LDA run on Pb3Pt5 (Cmmm), keeping the Rh5Pb3 lattice finished: electronic density of states near the Fermi level (within about 0.2 eV) = 0.662 states/eV per atom
HSE06 run on AlZr2N3 (Immm) finished: electronic density of states near the Fermi level (within about 0.2 eV) = 0.199 states/eV per atom
WC run on ZrAgGa2 (P4/mmm), at 1.5 GPa finished: electronic density of states near the Fermi level (within about 0.2 eV) = 0.361 states/eV per atom, mean Fermi velocity ⟨v_F⟩ = 6.252 10⁵ m/s
r2SCAN run on Zn3WTi4 (P4/mmm) finished: electronic density of states near the Fermi level (within about 0.2 eV) = 0.663 states/eV per atom
HSE12 run on Zn2RhTa (P4mm) finished: electronic density of states near the Fermi level (within about 0.2 eV) = 0.164 states/eV per atom, mean Fermi velocity ⟨v_F⟩ = 3.774 10⁵ m/s
LDA run on GeTa3C3Sn (Amm2) finished: electronic density of states near the Fermi level (within about 0.2 eV) = 0.377 states/eV per atom
PBEsol run on ordered Ti0.2Zr0.8 (R-3m) finished: electronic density of states near the Fermi level (within about 0.2 eV) = 1.822 states/eV per atom, elastic stiffness coefficient c11 = 122.9 GPa, elastic stiffness coefficient c12 = 88.11 GPa, elastic stiffness coefficient c13 = 77.04 GPa, elastic stiffness coefficient c33 = 132.1 GPa, elastic stiffness coefficient c44 = 7.42 GPa
LDA run on GeSi2C2Sn (I-4m2) finished: electronic density of states near the Fermi level (within about 0.2 eV) = 0.171 states/eV per atom